compound; case; theory; remark; result
α-cristobalite SiO2 cut along the (101) plane and hydroxylated to 4.9 Q³ Si–OH groups per nm²; "etch step (*O)2SiF2 + H2O(g) + H2O(g) → (*O)SiF2(OH) + *OH + H2O(g) (H2O breaking the Si-O back bond, with a second H2O as the proton's relay; once the site has reacted with 1 HF), 1.63 nm² cell"; r²SCAN+rVV10; -; "slab valence band maximum (VBM) including surface states, relative to vacuum, before reaction -8.20 eV; E_LUMO (slab, before reaction, vs. vacuum) -1.59 eV; highest occupied orbital energy ε_HOMO of the slab relative to E_vac (post-step, any volatile product removed) -8.04 eV; lowest unoccupied energy level of the slab relative to vacuum after the reaction step and removal of any gaseous product -1.46 eV"
F/Si(110) at a coverage of one F on every top-layer Si atom; "etch step (*Si)SiF3 → *SiF + SiF2(g) (SiF2 leaving; once the site has reacted with 2 F2), 1.25 nm² cell"; r²SCAN+rVV10; "its k-points omit Γ, so the gap may be too wide; may include the relief of strain in an etched pit"; "highest occupied orbital energy ε_HOMO of the slab relative to E_vac (post-step, any volatile product removed) -7.06 eV; lowest unoccupied energy level of the slab relative to vacuum after the reaction step and removal of any gaseous product -5.06 eV"
β-Si3N4(0001) with 6.0 NH2 and 6.0 NH per nm²; "etch step (*N)2HfF2 + HCl(g) → (*N)HfClF2 + *NH (HCl breaking the Hf-N back bond; once the site has reacted with 1 HF; Hf in place of the reacting Si atom; the site also has a dative bond to *NH; the site also has a dative bond to *NH2), 1.50 nm² cell"; r²SCAN+rVV10; -; "slab valence band maximum (VBM) including surface states, relative to vacuum, before reaction -4.73 eV; E_LUMO (slab, before reaction, vs. vacuum) -0.75 eV"